DFT results

formula & space group & method & remark & volume [Å³ per atom] \\
\hline
InScLa & P4/nmm & PET-OMAD-S (machine-learned potential) & - & 28.7 \\
ordered CuSn₀.₅Si₀.₅S₂ & I4̄2m & SevenNet-l3i5 (machine-learned potential) & - & 20.2 \\
Ni₅Fe₃ & P2/m & HISS & doubtful: it relaxed to a cell whose proportions differ from the given one's by over 8% & 12.0 \\
CGe₅Si₂ & Pmm2 & PET-OMat-S (machine-learned potential) & - & 19.3 \\